At the r²SCAN+rVV10 level, a substrate-free ZrO2 film 6 cation layers thick, cut parallel to the (111) plane of the monoclinic P21/c crystal (clean surfaces, 2 La substituting for Zr and 1 O vacancy per 49 Å² cell, dopants in the central layers) (remark: not checked against measurements) shows a solution energy (hexagonal La2O3 consumed, monoclinic ZrO2 formed) of 0.764 eV per La and an absolute change on doping in the vacuum-level difference between the two faces of 0.46 eV.
At the r²SCAN on r²SCAN+rVV10 geometries level, a substrate-free Hf0.5Zr0.5O2 film 6 cation layers thick, cut parallel to the (001) plane of the monoclinic P21/c crystal (Hf and Zr in alternate planes, 2×1 cell, bare, doped with 1 La for Hf and 1 F for O per 53 Å² cell, dopants in the middle layers) (remark: not checked against measurements) shows a solution energy of La taking up hexagonal La2O3 and HF and giving off monoclinic HfO2 and H2O of -0.522 eV per La.
At the one-shot HSE06 on r²SCAN+rVV10 orbitals and geometries level, an unsupported ultrathin film of rutile-phase TiO2 (P42/mnm) consisting of 6 cation planes parallel to (110) ((2×1) slab cell, clean, 1 La-for-Ti and 1 F-for-O substitutions per 38 Å² surface unit cell, dopants in the surface cation plane) (remark: not checked against measurements) shows a solution energy (taking up hexagonal La2O3 and HF and giving off rutile TiO2 and H2O) of -0.449 eV per La.
According to r²SCAN+rVV10, a free-standing (100) film of 6 cation layers cut from polar orthorhombic (Pca21) HfO2 (polar axis c, 1×2 cell, bare, doped with 1 La for Hf and 1 F for O per 51 Å² cell, dopants in the second cation layer) (remark: not checked against measurements) has a solution energy of La taking up hexagonal La2O3 and HF and giving off monoclinic HfO2 and H2O of -0.459 eV per La and a vacuum-level offset of the doped film minus that of the undoped film (dopant-side face relative to the opposite face) of -0.33 eV.